First-principles data

crystal  space group  case  theory  result
perovskite gadolinium nickelate  #62  (010) surface plane  r2SCAN  surface energy 1.83 J/m2
alpha-potassium tetrafluoroargentate(II)  -  (010) surface plane  r2SCAN  surface energy 0.24 J/m2
Mg₃ZnS₄  #31  -  TASK  calculated excess of the least direct gap over the band gap in TASK 0.00 eV
RbYMnWO₆  #4  (001) surface plane  r²SCAN+U  ionization energy 2.22 eV